DFT results

Formula	Symmetry	Case	Theory	Remark	Result
Cd2HgSeTe2	P3m1	-	PET-OMat-S+D3(BJ) (machine-learned potential)	-	lowest optical phonon at the zone centre (negative if imaginary) 19.89 cm⁻¹
ordered BaSn0.5Ge0.5Se2	-	2D sheet	DFT (LDA)	-	mean distance to the nearest neighbour 2.818 Å; height between the outermost atoms 9.182 Å; lattice constant a 4.253 Å; lattice constant b 4.613 Å; mean distance from the Se site to its first shell of neighbours 3.020 Å
ordered Zr0.25Ti0.75Si	Pm	at 2 GPa	DFT-r2SCAN	-	density of states within about 0.2 eV of the Fermi level 0.274 states/eV per atom
CPH6F	-	2D sheet	PBE0@PBE	doubtful	ionization energy 8.19 eV
Sr4AsNbO8	C2/m	-	SevenNet-l3i5 (machine-learned potential)	-	shear modulus (Hill average) 48.38 GPa; Young's modulus (Hill average) 123.8 GPa
TaW2	I4/mmm	-	DFT-PBE	-	volume 16.7 Å³/atom
Ba3Y2O6	I4/mmm	-	MACE-MPA-0 (machine-learned potential)	-	volume 19.4 Å³/atom
ordered ZnSe0.8Te0.2	I-4m2	-	DFT-HSE06	-	calculated band gap 1.95 eV
ordered YSc0.5In0.5N2	I-4m2	-	PET-MAD-S 1.6 (machine-learned potential)	-	bulk modulus 174 GPa
RuNiCo	P3m1	on the lattice of RuIrCo	DFT-PBEsol	doubtful	net magnetic moment 0.00 μB/atom
RuIr2Co3	P3m1	-	DFT (LDA)	-	net magnetic moment 0.76 μB/atom
CaPb2Sb2	I4/mmm	at 4 GPa	PBE+D3	-	density of states within about 0.2 eV of the Fermi level 0.424 states/eV per atom